DFT results

Calculations on NiCoRhIr(11-20) (R3m, No. 160) (7.9 Å thick film) with r²SCAN yield a computed energy band gap of 0.0 eV.
With HSE06, we obtain for Al2Ga2P3As(11-20) (P3m1, No. 156) (7.8 Å thick film) a computed energy band gap of 2.5 eV.
Calculations on stannite InZn2CuS4 with HISS yield a computed energy band gap of 2.6 eV.
Calculations on InNbHfC(11-20) (P-3m1, No. 164) (4.8 Å thick film) with PBEsol yield a computed energy band gap of 0.0 eV.
With r²SCAN, we obtain for a (001) film of TlCO2H (about 9 Å thick, with selenium in place of the outermost oxygen) a computed energy band gap of 2.2 eV.
Calculations on GaTi3C(100) (P4/mbm, No. 127) (8.7 Å thick film) with HSE06 yield a computed energy band gap of 0.0 eV.
Calculations on a (11-20) film of CuPdLa2O6 (thickness t ≈ 8 Å) with HSE06 (remark: doubtful) yield a computed energy band gap of 0.7 eV.
Calculations on W2NbS3TeSe2 (Cm, No. 8) with vdW-DF yield a computed energy band gap of 0.0 eV.